Calculated properties

| Compound | Symmetry | Case | Functional | Remark | Magnetic moment per atom [μB per atom] |
|---|---|---|---|---|---|
| (110) HfFePtAl surface | F-43m | d<sub>slab</sub> = 6.6 Å | HSE06 | doubtful | 0.49 |
| Nb<sub>4</sub>VC<sub>5</sub> | - | thin film exposing the (110) face, ≈9-Å-thick layer, film plane {321} in the underlying cubic frame, outermost Nb exchanged for Cr | TM | - | 0.08 |
| (100) MnFe<sub>2</sub>Ni surface | I4/mmm | d<sub>slab</sub> = 3.5 Å | PBEsol | - | 2.58 |
| AcCuF6 | R-3m | (11-20) surface, 10.7 Å film | HSE06 | - | 0.25 |
| MoCoGe | - | thin film exposing the (001) face, around 14 Å in thickness, indices relative to the ordered structure's axes, outermost Mo exchanged for Ta | r²SCAN | doubtful: the cells may be in different spin or electronic states, so their differences needn't come from the stated change | 0.19 |
| RbUAuTe<sub>3</sub> | Cmcm | - | PBEsol | - | 0.33 |
| ZrTi4Fe5 | P4/mmm | (110) surface, 4.2 Å film | r²SCAN | doubtful | 0.38 |
| (110) PdNiCu surface | I4mm | d<sub>slab</sub> = 3.7 Å | PBEsol | - | 0.31 |
| (110) Co<sub>2</sub>Pt<sub>3</sub>Cu surface | P4/mmm | d<sub>slab</sub> = 7.6 Å | HSE06 | - | 0.97 |
| VTaO4 | P21/c | (010) surface, 7.0 Å film | GAM | - | 0.33 |
| Ir<sub>2</sub>CoZn | R3m | - | BEEF-vdW | - | 0.57 |
| rhombohedral IrLi2Cl6 | R-3, #148 | 2D slab, 1 layer | vdW-DF | doubtful: the smearing may have much effect on the result | 0.10 |
| Fe<sub>2</sub>Co<sub>3</sub>Pd<sub>3</sub> | P3m1 | - | r²SCAN | - | 1.59 |
| CrMnRuAs | F-43m | (110) surface, 8.3 Å film | PBEsol | doubtful | 1.01 |
| MnTe<sub>2</sub>S<sub>6</sub> | C2/m | - | r2SCAN+rVV10 | - | 0.33 |
| Mn2Zn5 | C2/c | (110) surface, 8.6 Å film | r²SCAN | not the ground state | 1.12 |